Calculated properties

* Y5IrTe4 (space group I4/mmm): r2SCAN+rVV10 nearest neighbours (Y–Ir) 2.56 Å, nearest neighbours (Y–Te) 3.06 Å
* ZrTiIn₂ (space group #123): DFT (r2SCAN) nearest neighbours (In–In) 3.06 Å, nearest neighbours (Zr–Ti) 3.06 Å
* GdYCu2O4 (space group P-3m1): DFT (r2SCAN) nearest neighbours (Cu–O) 1.80 Å, nearest neighbours (Y–O) 2.29 Å, nearest neighbours (Gd–O) 2.31 Å
* K₃Nb₂AsSe₁₁ (space group #9): r2SCAN+rVV10 nearest neighbours (Nb–Se) 2.35 Å, nearest neighbours (Se–Se) 2.35 Å, nearest neighbours (As–Se) 2.39 Å, nearest neighbours (K–Se) 3.27 Å
* Pt9InSb2 (space group P4/mmm): DFT (r2SCAN) nearest neighbours (Pt–Sb) 2.80 Å, nearest neighbours (Pt–Pt) 2.83 Å, nearest neighbours (Pt–In) 2.86 Å
* Y₄Ta₂Ga₃C₃ (space group #15): DFT (r2SCAN) nearest neighbours (Ta–C) 2.13 Å, nearest neighbours (Y–C) 2.50 Å, nearest neighbours (Ga–Ga) 2.57 Å
* La₂TiP₂N₆ (space group #166): DFT (r2SCAN) nearest neighbours (P–N) 1.61 Å, nearest neighbours (Ti–N) 2.04 Å, nearest neighbours (La–N) 2.79 Å
* CsNaTcF₆ (space group #163): DFT (r2SCAN) nearest neighbours (Tc–F) 1.95 Å, nearest neighbours (Na–F) 2.31 Å, nearest neighbours (Cs–F) 2.99 Å
* C₁₅H₁₄O₂S (space group #2): r2SCAN+rVV10 nearest neighbours (H–O) 0.99 Å, nearest neighbours (C–H) 1.08 Å, nearest neighbours (C–O) 1.24 Å, nearest neighbours (C–C) 1.35 Å, nearest neighbours (C–S) 1.71 Å
* NaRuIrP₂ (space group #119): DFT (r2SCAN) nearest neighbours (Ir–P) 2.33 Å, nearest neighbours (Ru–P) 2.33 Å, nearest neighbours (Na–P) 3.10 Å
* Cs₂Na₂CeO₄ (space group #12): DFT (r2SCAN) nearest neighbours (Na–O) 2.20 Å, nearest neighbours (Ce–O) 2.23 Å, nearest neighbours (Cs–O) 3.04 Å
* Ta₂CuAu (space group #99): DFT (r2SCAN) nearest neighbours (Cu–Au) 2.72 Å, nearest neighbours (Ta–Cu) 2.74 Å, nearest neighbours (Ta–Ta) 2.84 Å
* AcS₂ (space group #14): r2SCAN+rVV10 nearest neighbours (S–S) 2.13 Å, nearest neighbours (Ac–S) 2.97 Å
* SrAuBi₃ (space group #31): r2SCAN+rVV10 nearest neighbours (Au–Bi) 2.84 Å, nearest neighbours (Sr–Au) 3.41 Å
* CaPd₃ (space group #139): DFT (r2SCAN) nearest neighbours (Ca–Pd) 2.87 Å, nearest neighbours (Pd–Pd) 2.88 Å
* Pb₂RuF₈ (space group #12): DFT (r2SCAN) nearest neighbours (Ru–F) 1.86 Å, nearest neighbours (Pb–F) 2.35 Å
* Zr₂AsN (space group #194): DFT (r2SCAN) nearest neighbours (Zr–N) 2.33 Å, nearest neighbours (Zr–As) 2.73 Å
* Sc4CBiSb (space group Cmcm): DFT (r2SCAN) nearest neighbours (Sc–C) 2.24 Å, nearest neighbours (Sc–Bi) 3.03 Å, nearest neighbours (Sc–Sb) 3.04 Å
* Ta₃GaC (space group #63): DFT (r2SCAN) nearest neighbours (Ta–C) 2.16 Å, nearest neighbours (Ta–Ga) 2.64 Å
* Ce₅Si₃ (space group #193): DFT (r2SCAN) nearest neighbours (Ce–Si) 3.01 Å, nearest neighbours (Ce–Ce) 3.15 Å
* Na₂CeNdSe₄ (space group #10): r2SCAN+rVV10 nearest neighbours (Nd–Se) 2.96 Å, nearest neighbours (Ce–Se) 2.97 Å, nearest neighbours (Na–Se) 3.04 Å
* Hf₂VIn (space group #123): DFT (r2SCAN) nearest neighbours (Hf–V) 2.88 Å, nearest neighbours (Hf–In) 3.05 Å
* Rh₂SnAs (space group #11): DFT (r2SCAN) nearest neighbours (Rh–As) 2.43 Å, nearest neighbours (Rh–Sn) 2.66 Å
* LaHf2F11 (space group Ibam): DFT (r2SCAN) nearest neighbours (Hf–F) 2.02 Å, nearest neighbours (La–F) 2.42 Å